With r2SCAN+rVV10, we obtain for CsAsTe2 (P2_1/c) a nearest neighbours (As–Te) of 2.61 Å and a nearest neighbours (Cs–As) of 3.65 Å.
Calculations on Sc2Al (P63/mmc) with r2SCAN yield a nearest neighbours (Sc–Al) of 2.82 Å and a nearest neighbours (Sc–Sc) of 3.08 Å.
With r2SCAN, we obtain for Sc3AgS (Pnma) a nearest neighbours (Sc–S) of 2.52 Å and a nearest neighbours (Sc–Ag) of 2.80 Å.
With r2SCAN, we obtain for PaCo2SiC (Cmcm) a nearest neighbours (Co–C) of 1.84 Å, a nearest neighbours (Co–Si) of 2.33 Å and a nearest neighbours (Pa–C) of 2.54 Å.
With r2SCAN+rVV10, we obtain for K3LaPu2S6 (C2/m) a nearest neighbours (Pu–S) of 2.82 Å, a nearest neighbours (La–S) of 2.89 Å and a nearest neighbours (K–S) of 3.17 Å.
Calculations on BaSrCu3AmO7 (Pmm2) with r2SCAN+U yield a nearest neighbours (Cu–O) of 1.85 Å, a nearest neighbours (Am–O) of 2.37 Å, a nearest neighbours (Sr–O) of 2.69 Å and a nearest neighbours (Ba–O) of 2.73 Å.
Calculations on Na5At4Cl (I4/mmm) with r2SCAN+rVV10 yield a nearest neighbours (Na–Cl) of 2.77 Å and a nearest neighbours (Na–At) of 3.11 Å.
Calculations on Na3La2YS6 (C2/m) with r2SCAN yield a nearest neighbours (Y–S) of 2.77 Å, a nearest neighbours (La–S) of 2.88 Å and a nearest neighbours (Na–S) of 2.93 Å.
With r2SCAN+rVV10, we obtain for CoPtS4 (C2/m) a nearest neighbours (Co–S) of 2.24 Å and a nearest neighbours (Pt–S) of 2.36 Å.
With r2SCAN+rVV10, we obtain for Cs2LiCl3 (Cmcm) a nearest neighbours (Li–Cl) of 2.36 Å and a nearest neighbours (Cs–Cl) of 3.45 Å.
Calculations on Rb2KIrF6 (C2/m) with r2SCAN yield a nearest neighbours (Ir–F) of 2.02 Å, a nearest neighbours (K–F) of 2.51 Å and a nearest neighbours (Rb–F) of 2.86 Å.
With r2SCAN+rVV10, we obtain for Ca3BiP (Pm-3m) a nearest neighbours (Ca–P) of 2.69 Å and a nearest neighbours (Ca–Bi) of 3.81 Å.
Calculations on V2Co2Pd (P4/mbm) with r2SCAN yield a nearest neighbours (V–Co) of 2.34 Å and a nearest neighbours (Co–Pd) of 2.62 Å.
With r2SCAN, we obtain for ZrAgB (R3m) a nearest neighbours (B–B) of 1.84 Å, a nearest neighbours (Zr–B) of 2.51 Å and a nearest neighbours (Ag–Ag) of 2.87 Å.
Calculations on ScZrIn2 (Pmmm) with r2SCAN yield a nearest neighbours (Sc–In) of 3.14 Å and a nearest neighbours (Zr–In) of 3.14 Å.
With r2SCAN+rVV10, we obtain for La2YHfAs4 (P2/m) a nearest neighbours (Hf–As) of 2.78 Å, a nearest neighbours (Y–As) of 2.88 Å and a nearest neighbours (La–As) of 2.99 Å.